trigonal Al₂Ga₂P₃Sb [No. 156], germanium-on-aluminum substitution (next to 3 P and 1 Sb), with 25% germanium | r2SCAN | a-axis lattice constant 4.008 Å | c-axis length 12.98 Å | average bond length at the dopant site (4 nearest neighbors) 2.461 Å | change in average atomic volume 0.832 %
monoclinic NaAsS₂ (001) [No. 15], t_film = 11.0 Å | r2SCAN | electron affinity χ 3.91 eV